Calculated properties

| formula | space group | case | method | remark | result |
|---|---|---|---|---|---|
| bare, distorted (100) surface of cubic TaN | - | surface Ta atom (bonded to 5 N, and to As of the adsorbate; 0.6 Å below the adsorbate-free surface's top heavy atom) beside intact adsorbed AsH3, surface coverage 0.65 nm⁻² | PBEsol ΔSCF on r²SCAN+rVV10 geometries | its lab check passed, but had no case like this; the thin slab distorts; the surface is metastable, as it has a lower form; the slab is probably too thin, so it may be 0.4 eV off; at best metastable, as a reacted form is lower | Ta 4f7/2 BE shift from the substrate signal -0.24 eV |
| monoclinic hafnium dioxide | P2<sub>1</sub>/c, No. 14 | lutetium–lutetium defect pair (Lu<sub>Hf</sub>–Lu<sub>Hf</sub>), total magnetic moment 1 μB for q = -1 and 0 μB for q = -2, metastable configuration at q = -2 | HISS | one charge is never the lowest (negative U); the pair isn't bound at some charges; this method missed its lab check | transition level ε(-1/-2) measured from the VBM 1.50 eV; transition level ε(-1/-2) measured down from the CBM 5.07 eV |
| La-doped orthorhombic Pbcn HfO<sub>2</sub> with 6.25% of cation sites doped and charge-compensating O vacancies on 1.56% of O sites | - | -3% biaxial strain relative to the polar phase's (001) plane, lowest-energy orientation for this phase, one Hf<sub>30</sub>La<sub>2</sub>O<sub>63</sub> SQS cell | r²SCAN+rVV10 | not checked against measurements | smallest pseudocubic lattice constant 4.892 Å; pseudocubic lattice parameter b<sub>pc</sub>, with a<sub>pc</sub> ≤ b<sub>pc</sub> ≤ c<sub>pc</sub> 5.106 Å; largest pseudocubic lattice parameter 5.766 Å |
| polar orthorhombic (Pca21) HfO<sub>2</sub> with Y on 6.25% of the cation sites and compensating vacancies on 1.56% of the O sites | - | -1% biaxial strain relative to the polar phase's (111) plane, lowest-energy orientation for this phase, one Hf<sub>30</sub>Y<sub>2</sub>O<sub>63</sub> SQS cell | DFT-r2SCAN | not checked against measurements | energy relative to the polar orthorhombic Pca2_1 film -0.1 meV per formula unit |
| gaseous CoO(OH)2 | - | name: dihydroxooxocobalt | G0W0@ωB97X-D3(BJ)//ωB97X-D3(BJ) | not checked against measurements | binding energy of occupied level 1 counted down from the HOMO, degenerate levels counted once 11.0 eV; binding energy of occupied level 2 counted down from the HOMO, degenerate levels counted once 11.4 eV; binding energy of occupied level 3 counted down from the HOMO, degenerate levels counted once 11.6 eV; binding energy of occupied level 4 counted down from the HOMO, degenerate levels counted once 11.7 eV; binding energy of occupied level 5 counted down from the HOMO, degenerate levels counted once 11.9 eV; binding energy of occupied level 6 counted down from the HOMO, degenerate levels counted once 12.1 eV |
| Si-rich hydrogenated amorphous silicon nitride (a-SiN:H, 13 at.% H, Si<sub>52</sub>N<sub>56</sub>H<sub>16</sub> supercell) | - | reaction Si-Si + HCl → Si-Cl + H-Si of one molecule with one Si-Si bond, at one 2.43 Å bond picked for a low transition state, with the attacked Si bonded to 1 H, 2 N and 1 Si, and the leaving Si to 3 N and 1 Si at angles of 91°, 98° and 145° to the bond, in the product | r²SCAN+rVV10 | the glass is a bond-switching model | distance d between the Si at the site of attack and the leaving Si 3.41 Å; distance from the molecule-derived Cl to the attacked Si site 2.07 Å; d(Cl_molecule–H_transferred) 2.28 Å; separation between the departing silicon and the hydrogen being transferred 1.45 Å |
| gaseous GeH2I | - | name: iodogermyl radical | binary-encounter-Bethe (BEB) theory on G0W0 levels//ωB97X-D3(BJ) | not checked against measurements | Maxwellian EII rate coefficient at kT_e = 2 eV 6.2e-16 m³/s; Maxwellian EII rate coefficient at kT_e = 3 eV 4.2e-15 m³/s; Maxwellian EII rate coefficient at kT_e = 5 eV 2.3e-14 m³/s; Maxwellian EII rate coefficient at kT_e = 10 eV 9.6e-14 m³/s |
| tetragonal (P42/nmc) ZrO<sub>2</sub> doped with 6.25 at.% Sn (cation basis) | - | +2% biaxial strain relative to the polar phase's (111) plane, lowest-energy orientation for this phase, one Zr<sub>30</sub>Sn<sub>2</sub>O<sub>64</sub> SQS cell | DFT-PBEsol | the same calculation in r2SCAN+rVV10 missed its lab check; the tetragonal cell is distorted, and is tetragonal only on average | energy relative to the polar orthorhombic Pca2_1 film 11.5 meV per formula unit |
| hydroxylated ZrO<sub>2</sub>(-111) of the monoclinic phase, with 4.5 bridging OH groups per nm² | - | reaction O-Zr(OMe)3* + H2O → O-Zr(OH)(OMe)2* + MeOH (co-reactant's ligand exchange; following O-H* + Zr(OMe)4 → O-Zr(OMe)3* + MeOH; the grafted Zr is bonded to two O of the surface), calculated in a cell of 1.33 square nanometers | RPBE//r²SCAN+rVV10 | r2SCAN+rVV10 missed its lab check on barriers; a higher saddle may lie on the way; the barrier may be largely the molecule's release from another site | transition-state energy above the adsorbed reactants 0.81 eV; transition-state energy relative to the separated reactants 0.33 eV; reverse energy barrier from the product state before desorption 0.29 eV; overall energy barrier including desorption (largest rise from any state to a subsequent one) 0.81 eV |
| 4H-carborundum | - | carbon–phosphorus defect pair (C<sub>i</sub>–P<sub>C</sub>), at the k site of the C sublattice, magnetization 0 μB (charge state +3) and 1 μB (charge state +2), metastable geometry in charge state +3 | HISS + one-dimensional multiphonon theory with HSE06 coupling | it has rearranged away from the named sites; the pair isn't bound at some charges; the carrier changes its orbital on the way; one vibration describes it poorly; the repulsion is overstated; such values missed their lab check badly, and real capture can be far faster | direct multiphonon hole capture cross-section at 300 K, charge state +2 2e-20 cm² |
| amorphous In-Ga-Zn oxide (In:Ga:Zn = 1:3:6) | - | O atom (bonded to 1 In, 1 Ga and 2 Zn; to 1 In and 3 Zn without the defect; 1.72 Å from the defect) at an O vacancy (charge 0; the missing O was bonded to 2 Ga and 1 Zn; nearest metals Ga at 1.0 Å, Ga at 2.0 Å, Zn at 2.4 Å, Zn at 3.1 Å and Zn at 3.6 Å) | LAK on r²SCAN geometries | such values missed their lab check; a learned potential made the glass | oxygen-17 quadrupolar coupling C_Q 2.87 MHz |
| Bi at the Σ9 (114)[1-10] symmetric tilt grain boundary in bcc Mo | - | one solute atom per 0.84 nm² | DFT-r2SCAN | not checked against measurements | E(solute at its most stable site on either fracture surface) − E(solute on a substitutional site in bulk Mo) -4.92 eV |
| w-aluminium nitride | - | zirconium–boron defect pair (Zr<sub>Al</sub>–B<sub>Al</sub>), in the q = +1 charge state | DFT-r2SCAN | such values missed their lab check | ΔE<sub>B</sub>(N 1s) w.r.t. perfect bulk (initial-state approx., 1 atom, 3.3 Å from defect center) 0.98 eV; ΔE<sub>B</sub>(N 1s) w.r.t. perfect bulk (initial-state approx., 1 atom, 3.5 Å from defect center) 0.71 eV |
| Ru(0001) with no preadsorbed species | - | band of the C-C stretch of CH3 bonded to C (mixed with the skeletal bend at C bonded to two C and O; the 3rd highest in wavenumber of 3 such; 2 modes per cell) at the reacting site after the step Cu(acac)2 → Cu(acac)* + acac*, cell covering 1.0 square nanometres | r²SCAN+rVV10 | such values missed their lab check in r2SCAN+rVV10; the product may have lower forms | intensity-weighted mean harmonic frequency 643 cm^-1; ν̃_harm with H replaced by ²H 585 cm^-1 |
| C (carbon) | Fd-3m, No. 227 | nitrogen–magnesium defect pair (N<sub>C</sub>–Mg<sub>C</sub>), charge 0, spin 1/2, about Cs symmetry, nucleus: C with 4 C at 1.48 to 1.55 Å, 1.48 Å from the atom with the most spin | DFT-HSE06 | - | ¹³C hyperfine A-tensor eigenvalue closest to zero -14.9 MHz; principal ¹³C hyperfine coupling constant of intermediate magnitude -19.0 MHz; largest-magnitude principal value of the ¹³C hyperfine tensor -20.8 MHz; core-polarization contribution to the ¹³C isotropic hyperfine coupling constant 0.91 MHz |
| amorphous indium zinc oxide with an atomic In:Zn ratio of 5:1 | - | O atom (bonded to 2 In and 1 Zn at 1.89 to 2.15 Å), quenched sample no. 7, free of defects | r²SCAN with semicore states | such values missed their lab check; a learned potential made the glass | oxygen-17 quadrupolar coupling C_Q 5.45 MHz |
| diffusion of the interstitial B along the coincidence interface of C54 TiSi2(001) with Si-terminated 3C-SiC(111) | - | surface unit cell ratio 3:7, rotation angle 10.7°, SiC strain 1.6% and 1%, axis convention a < b < c | RPBE | the same calculation in r2SCAN missed its lab check; an idealized interface | defect segregation energy with respect to bulk TiSi<sub>2</sub> (negative = bound) -0.44 eV |
| amorphous indium zinc oxide with an atomic In:Zn ratio of 1:3 | - | Zn atom (neighbours O at 1.94, 2.00 and 2.04 Å; H at 1.58 Å; nearest metal Zn at 2.95 Å; 1.58 Å from the defect) at interstitial H (charge -1; as H on metal; nearest metals Zn at 1.6 Å, In at 1.9 Å, Zn at 2.4 Å, Zn at 3.1 Å and Zn at 3.4 Å) | DFT-r2SCAN | such values missed their lab check; a learned potential made the glass; usually not the lowest form at this charge; the sign means little, as η is near 1 | ⁶⁷Zn quadrupole coupling constant (C_Q) 15.5 MHz; EFG asymmetry parameter η 0.92 |
| amorphous indium gallium oxide with an atomic In:Ga ratio of 1:5 | - | O atom (bonded to 3 Ga; 3.96 Å from the defect) at an O vacancy (charge 0; the missing O was bonded to 1 In and 2 Ga; nearest metals Ga at 1.3 Å, Ga at 1.4 Å, In at 2.6 Å, Ga at 3.3 Å and In at 3.7 Å) | DFT-r2SCAN | such values missed their lab check; a learned potential made the glass | oxygen-17 quadrupolar coupling C_Q 5.64 MHz; EFG asymmetry parameter η 0.59 |
| S-site-doped 2H-MoS<sub>2</sub> (P63/mmc) with an atomic ratio Sb/(S + Sb) of 2.08% (7.7×10²⁰ cm⁻³) | - | non-SOC calculation, bulk layered phase, ordered array of charge-neutral dopants, undoped lattice constants from r2SCAN+rVV10 | r²SCAN on r²SCAN+rVV10 geometries | not checked against measurements | ratio of doped to pristine band group velocity at the Fermi level, with supercell folding corrected for 0.86; Bloch spectral weight of the unfolded band at the Fermi level E<sub>F</sub> 78 %; Sb-projected weight of the band at E<sub>F</sub> 6.8 %; projection of the pristine host band onto the atom the dopant replaces, at the Fermi surface 0.7 % |
| bare (110)-oriented niobium surface | - | ordered monolayer of the carboxylic acid C11H5F17O2 (R-COOH → RCOO* + ½ H2, R = 1H,1H,2H,2H-perfluorodecyl) | r²SCAN+rVV10 on rev-vdW-DF2 geometries | not checked against measurements; a small difference, which magnifies errors; at one density or more, a carboxylate has bent over, and binds through its carbon too | grafting energy per additional molecule between grafting densities of 2.61 and 3.26 nm⁻² (negative = favourable) -5.2 eV; grafting energy per additional molecule between grafting densities of 3.26 and 3.72 nm⁻² (negative = favourable) -3.2 eV |
| gas-phase conversion of TaBr<sub>5</sub> to Ta(PH<sub>2</sub>)Br<sub>4</sub> via protonolysis by PH<sub>3</sub> with release of HBr | - | - | CCSD(T)//ωB97X-D3(BJ) | the same calculation in ωB97M-V missed its lab check on transition metals' reaction enthalpies | Δ<sub>r</sub>H(298 K) 75.5 kJ/mol |
| Si3H8 adsorbed on Si-terminated C54-TiSi2(111) precovered with 4.4 CH3CH(CH3)O per nm² | - | 1.36 nm² cell | optB88-vdW//rev-vdW-DF2 | the same calculation in rev-vdW-DF2 missed its lab check on clean surfaces; the surface itself rearranges; the layer rearranges into a lower form than its reference; an adsorbed state may be short-lived; it may split as it lands; the search may have missed a lower arrangement of the layer | adsorption energy, with more negative values meaning stronger binding -0.49 eV |
| luzonite-type AlAs<sub>4</sub>Ga<sub>3</sub> | - | aluminum-site nickel, ordered alloy | DD-RSH-CAM | this method missed its lab check | most positive stable charge state 0.00 e; lowest stable defect charge state -1 e |